First-principles data

At the PBEsol level, HgPb2S5Sn2 in Cm, #8 (+1.5% equibiaxial strain in (001)) (remark: doubtful: the gap is so narrow that the bands may be inverted) shows a me* of 0.28 m0. At the PBEsol level, NaSbS2 in C2/m (-1.5% biaxial strain in the (001) plane) (remark: doubtful: the gap is so narrow that the bands may be inverted) shows a me* of 0.08 m0. According to r²SCAN, CdF6Pt in P-31c, #163 has a me* of 1.62 m0. According to HSE06+D3, thiourea (CH4N2S) phase VI (under 2 GPa) has a me* of 1.69 m0.